DFT results

elemental manganese [#225]; GGA-PBEsol; electronic DOS in a window of about ±0.2 eV centered on the Fermi energy 1.429 states/eV per atom; average electron speed at the Fermi level 4.129 10⁵ m/s; G_H 143.2 GPa; Hill Young's modulus E_H 372.3 GPa; elastic tensor component C11 430.2 GPa; elastic tensor component C12 251.3 GPa; vs observed: Mn (I-43m): shear modulus 79.43 GPa, Young's modulus 200 GPa (293 K)
Ga₆HfNb [#12], on the lattice of NbVGa6; GGA-PBE; electronic DOS in a window of about ±0.2 eV centered on the Fermi energy 0.217 states/eV per atom
Bi₅Pb [#189], at 6 GPa; GGA-PBE (remark: doubtful); electronic DOS in a window of about ±0.2 eV centered on the Fermi energy 0.524 states/eV per atom
rock-salt titanium(III) nitride; r²SCAN; electronic DOS in a window of about ±0.2 eV centered on the Fermi energy 0.411 states/eV per atom; average electron speed at the Fermi level 7.254 10⁵ m/s
ordered CdSe₀.₇₅S₀.₂₅ [#221]; rSCAN (remark: doubtful); electronic DOS in a window of about ±0.2 eV centered on the Fermi energy 0.042 states/eV per atom
full-Heusler AlCo₂Cr, +1% biaxial strain in the (111) plane; GGA-PBEsol; electronic DOS in a window of about ±0.2 eV centered on the Fermi energy 0.978 states/eV per atom; average electron speed at the Fermi level 1.261 10⁵ m/s; DOS spin polarization near E_F 99.35 %; highest spin moment of any atom 1.505 μB; strain energy per atom 3.241 meV atom⁻¹; half-trace of the in-plane stress tensor (compression negative) 4.612 GPa
cubic Laves phase lanthanum dialuminide, at 3 GPa; GGA-PBEsol; electronic DOS in a window of about ±0.2 eV centered on the Fermi energy 0.606 states/eV per atom; melting point 1937 K; vs observed: LaAl2 (Fd-3m) at ambient pressure: melting point 1697 K
Y₂PTe₂Se [#164], on the lattice of Y2PTe2S; GGA-PBEsol; electronic DOS in a window of about ±0.2 eV centered on the Fermi energy 1.060 states/eV per atom
BiP₃Se₂Te₄ [#44], at 2 GPa; r²SCAN; electronic DOS in a window of about ±0.2 eV centered on the Fermi energy 0.515 states/eV per atom
HfMoCN [#119]; rev-vdW-DF2; electronic DOS in a window of about ±0.2 eV centered on the Fermi energy 0.491 states/eV per atom
elemental phosphorus [#64], at 0.5 GPa; r²SCAN+D3(BJ) (remark: doubtful: it relaxed to a cell whose proportions differ from the given one's by over 8%); electronic DOS in a window of about ±0.2 eV centered on the Fermi energy 0.016 states/eV per atom
PbZnF₆ [#123]; GGA-PBE (remark: doubtful); electronic DOS in a window of about ±0.2 eV centered on the Fermi energy 0.318 states/eV per atom
WMoS6 [P4/mmm], at 4 GPa; LAK (remark: doubtful); electronic DOS in a window of about ±0.2 eV centered on the Fermi energy 0.561 states/eV per atom
NbTi₄N₅ [#87]; vdW-DF-cx; electronic DOS in a window of about ±0.2 eV centered on the Fermi energy 0.374 states/eV per atom
Hf2NbN3 [I4/mmm]; r²SCAN (remark: doubtful); electronic DOS in a window of about ±0.2 eV centered on the Fermi energy 0.344 states/eV per atom
MnCrAs₂ [#164]; r²SCAN; electronic DOS in a window of about ±0.2 eV centered on the Fermi energy 0.417 states/eV per atom; average electron speed at the Fermi level 5.369 10⁵ m/s; DOS spin polarization near E_F 19.96 %; highest spin moment of any atom 3.546 μB
Ti2SiGe [P-6m2], -1.6% biaxial strain in the (0001) plane; LDA (remark: doubtful); electronic DOS in a window of about ±0.2 eV centered on the Fermi energy 0.599 states/eV per atom
PtVSSe₃ [#156], -4.5% biaxial strain in the (0001) plane, other dimensions held; PBE+D3(BJ); electronic DOS in a window of about ±0.2 eV centered on the Fermi energy 0.431 states/eV per atom; DOS spin polarization near E_F 44.55 %; highest spin moment of any atom 1.142 μB; strain energy per atom 47.72 meV atom⁻¹; half-trace of the in-plane stress tensor (compression negative) -9.114 GPa
Sr2TiRuO6 [P4/mmm]; r²SCAN; electronic DOS in a window of about ±0.2 eV centered on the Fermi energy 0.362 states/eV per atom
C15 Mn₂Zr [#227]; GGA-PBE; electronic DOS in a window of about ±0.2 eV centered on the Fermi energy 1.069 states/eV per atom; DOS spin polarization near E_F 35.86 %; highest spin moment of any atom 0.784 μB
ZnPd₅Se [#123], on the lattice of Pd5CdSe; GGA-PBEsol; electronic DOS in a window of about ±0.2 eV centered on the Fermi energy 0.277 states/eV per atom
CaF2-type nickel disilicide; PBEsol+SOC; electronic DOS in a window of about ±0.2 eV centered on the Fermi energy 0.297 states/eV per atom; average electron speed at the Fermi level 6.530 10⁵ m/s
NiPtMo₆ [#123]; rSCAN; electronic DOS in a window of about ±0.2 eV centered on the Fermi energy 0.766 states/eV per atom
AlRu₂Ti [#225], on the lattice of TiNi2Al; GGA-PBEsol; electronic DOS in a window of about ±0.2 eV centered on the Fermi energy 0.796 states/eV per atom; average electron speed at the Fermi level 3.708 10⁵ m/s; G_H 134.2 GPa; Hill Young's modulus E_H 356.3 GPa; elastic tensor component C11 515.2 GPa; elastic tensor component C12 258.4 GPa